DFT results

At the RPBE//rev-vdW-DF2 level, *CHNH₂ → *NH₂ + *CH on the Si-terminated (110) facet of Mo₃Si shows an activation barrier relative to the adsorbed reactant of 0.90 eV.

According to RPBE//rev-vdW-DF2, the elementary step Al(CH₃)Br* → AlBr* + CH₃* on Al₃Sc(111) with mixed Al/Sc termination has an activation barrier relative to the adsorbed reactant of 1.20 eV.

At the RPBE//rev-vdW-DF2 level, the reaction EtCpH* → (EtCp)* + H* on Ru/Si-terminated CsCl-type RuSi(110) (EtCpH: 1-ethylcyclopentadiene) (remark: the reactant is unbound in this method, so this means little) shows an activation barrier relative to the adsorbed reactant of 0.87 eV.

At the rev-vdW-DF2 level, the reaction Ir(acac)(CO)2* → Ir(CH3C(O)CC(CH3)O)(CO)2* + H* on Ir(111) precovered with 1.2 acac per nm² (1.61 nm² cell, acac: acetylacetonate) (remark: this method missed its lab check on clean surfaces' barriers) shows an activation barrier relative to the adsorbed reactant of 0.81 eV, an E_TS relative to the gas-phase reactant of -1.94 eV and a transition-state energy relative to that on the clean surface, both referenced to the gas phase of 0.03 eV.

At the optB88-vdW//rev-vdW-DF2 level, the reaction AlH(N(CH3)3)* → AlH* + N(CH3)3* on Al/Ir-terminated IrAl(110) (remark: the same calculation in rev-vdW-DF2 missed its lab check; a bond is so stretched that an adsorbate may be little more than its pieces; the saddle has no imaginary mode on a rigid slab) shows an activation barrier relative to the adsorbed reactant of 0.71 eV.

According to r²SCAN+rVV10//rev-vdW-DF2, bromine transfer from adsorbed SiBr₂I₂ to the Si-terminated (101̄1) surface of hexagonal MoSi₂ to form adsorbed SiBrI₂ (remark: the same calculation in rev-vdW-DF2 missed its lab check; the surface itself rearranges) has an activation barrier relative to the adsorbed reactant of 0.57 eV and an E_TS relative to the gas-phase reactant of -0.12 eV.

At the rev-vdW-DF2 level, the reaction CN* → C* + N* on Rh(111) precovered with 5.0 CH3C per nm² (supercell area of 1.01 nm²) (remark: this method missed its lab check on clean surfaces' barriers; the barrier may be too low, as DFT didn't follow the whole path) shows an activation barrier relative to the adsorbed reactant of 1.94 eV, a reverse activation energy relative to the separately adsorbed products of 1.91 eV and a transition-state energy relative to that on the clean surface, both referenced to the gas phase of 0.36 eV.

According to RPBE//rev-vdW-DF2, the reaction Al(acac)Cl* → AlCl* + acac* on Al-terminated θ-CuAl2(001) (acac: acetylacetonate) (remark: the surface itself rearranges; DFT didn't follow the whole path) has an activation barrier relative to the adsorbed reactant of 0.79 eV.

According to optB88-vdW//rev-vdW-DF2, cleavage of iodine from surface-bound SiI₃CH₃, with SiI₂CH₃ and I both staying adsorbed, on NbSi₂(101̄2) terminated by silicon (remark: the same calculation in rev-vdW-DF2 missed its lab check; an adsorbed state has a lower form, perhaps behind a barrier) has an activation barrier relative to the adsorbed reactant of 0.25 eV.

At the RPBE//rev-vdW-DF2 level, SiHOC(CH₃)(CHC(CH₃)(O))* → acac* + SiH* on the Si-terminated PtSi(011) surface (b < a < c) (acac: acetylacetonate) (remark: a much lower path may exist) shows an activation barrier relative to the adsorbed reactant of 1.41 eV.

According to r²SCAN+rVV10//rev-vdW-DF2, CHNH₂* → CNH₂* + H* on Hf/N-terminated HfN(100) (remark: the same calculation in rev-vdW-DF2 missed its lab check; the program warned about an electronic state) has an activation barrier relative to the adsorbed reactant of 1.31 eV.

At the RPBE//rev-vdW-DF2 level, CHNH₂* → CHNH* + H* on N/Ti-terminated TiN(100) (remark: the barrier may be too low, as DFT didn't follow the whole path) shows an activation barrier relative to the adsorbed reactant of 0.80 eV.